Simulation summary

Task: estimate the DD-r2SCAN + one-dimensional multiphonon theory with HSE06 coupling result for a selenium-on-oxygen substitution in monoclinic IGZO (InGaZnO₄) (P2/m) (ordered-cation cell, O site, neighbours 2 Ga + 2 Zn, d_avg = 2.03 Å, M = 1 μB (q = +1), M = 0 μB (q = 0), metastable at q = 0) (remark: one charge is never the lowest (negative U); other routes probably dominate; depends on where the coupling is taken; such values missed their lab check badly, and real capture can be far faster).
Answer: direct multiphonon capture cross-section at 300 K (electron capture at charge +1) 2.2e-21 cm²

Task: estimate the optB88-vdW//rev-vdW-DF2 result for *CHCHCHCCCHO → *CCHCHCCCHO + *H over Ir(211) (remark: not checked against measurements).
Answer: reaction energy (each species adsorbed separately) -0.18 eV

Task: estimate the r2SCAN + T-matrix result for a sulfur-on-nitrogen substitution in β-silicon nitride (N position 2c on the triad axis, defect with net charge +1) (remark: not checked against measurements; the defect's scattering is probably a little low; a weak resonance can come from the cell's size; this method makes the pure crystal's conductivity far too high).
Answer: resonant phonon-scattering frequency 5.2 THz

Task: estimate the HSE06-D3(BJ)//r2SCAN+rVV10 with a ωB97M-V cluster correction result for the etch step (*CH2)(*O)2SiF + HF(g) + H2O(g) → (*CH2)(*O)SiF2 + *OH + H2O(g) (HF breaking the Si-O back bond, with H2O as the proton's relay; CH2 in place of one of the site's O neighbours) on α-cristobalite SiO₂(101) at a single-silanol coverage of 4.9 groups/nm² (A_cell = 1.63 nm²) (remark: r2SCAN+rVV10 missed its lab check on barriers).
Answer: activation barrier (from the adsorbed state) 1.46 eV, transition-state energy (relative to the separated reactants) 0.25 eV and reverse barrier (from the adsorbed products) 0.52 eV

Task: estimate the r²SCAN result for interstitial Cl in diamond cubic Si (Fd-3m) (net spin 0 μB at charge +1 and 1 μB at charge 0) (remark: depends on the cell's size; from an extrapolated curve; such barriers missed their lab check, and real ones can be far lower).
Answer: classical capture barrier from the configuration-coordinate curves (electron capture at charge +1) 0.01 eV

Q: What does GGA-PBEsol give for N solute at the (10-11)[1-210] STGB in hcp Ru (solute concentration per unit boundary area: 1.52 nm⁻²) (remark: the same calculation in r2SCAN missed its lab check)?
A: The segregation energy from its most stable site in bulk Ru (negative if bound) (most stable site) is -0.70 eV.

Q: What does r2SCAN-D4//ωB97X-D3(BJ) give for the gas-phase dissociative electron attachment e⁻ + nOctSH → CH3CH2CH2CH2CH2CH2CH2CH2⁻ + SH (parent molecule: 1-octanethiol) (remark: not checked against measurements)?
A: The thermochemical threshold energy at 0 K is 3.05 eV.

Q: What does ωB97M-V//r2SCAN+rVV10 give for the ligand transfer F* + Hacac → acac* + HF, which hands acac to a top Hf atom (originally bonded to 6 F) on HfF4(100) (1.52 nm² cell) (remark: not checked against measurements)?
A: The adsorption energy before reaction (negative if bound) is -2.17 eV, the reaction energy (from the separated reactants to the separated products) is -1.27 eV, the reaction energy (from the separated reactants to the adsorbed products, before desorption) is -1.76 eV, the desorption energy of the gaseous product is 0.49 eV and the reaction energy (from the separated reactants to the separated products, in the surface's lowest form found) is -1.35 eV.

Q: What does r2SCAN+rVV10 give for the reaction O-H* + Ru(C6H6)(chd) → O-Ru(chd)(C6H6·H)* (Ru(C6H6)(chd) = (benzene)(1,3-cyclohexadiene)ruthenium) on a-TiO₂ with an OH site density of 4.1 sites/nm² (in-plane cell area 1.46 nm²) (remark: not checked against measurements; one patch of a glass that a learned potential made)?
A: The reaction energy (from the separated reactants to the adsorbed products, with the surface annealed) is -0.97 eV.

Q: What does ωB97M-V//ωB97X-D3(BJ) give for the gas-phase dissociation MoCl4Br⁺ → MoCl4 + Br⁺ (remark: not checked against measurements; far from the other functionals)?
A: The dissociation energy at 0 K is 3.34 eV.

Q: What does HSE06 ΔSCF on r2SCAN+rVV10 geometries give for a surface O atom (bonded to H and 3 La; donating an H bond to O; 0.4 Å above the adsorbate-free surface's top heavy atom) beside reacted MeOH (split into CH3O (on La) and H (on La and O)) on bare hexagonal La₂O₃(0001) surface (adsorbed at a surface density of 0.83 × 10¹⁴ per cm²) (remark: its lab check passed, but had no case like this; other products may be lower; a little less sure, as it converged slowly)?
A: The core-level O 1s binding energy (from the vacuum level of the adsorbate-free surface, calibrated to one measured line) is 535.30 eV.

Q: What does r2SCAN+rVV10 give for the reaction MoOCl4 → MoOCl3* + Cl* at a full inhibitor layer of 3-hexyne (bound by hexyne → C6H9* + ½ H2; 3.4 per nm²), less one molecule per cell, on W(110) (clean surface) (in-plane cell area 1.48 nm²) (remark: not checked against measurements)?
A: The reaction energy (from the separated reactants to the adsorbed products) is -5.68 eV.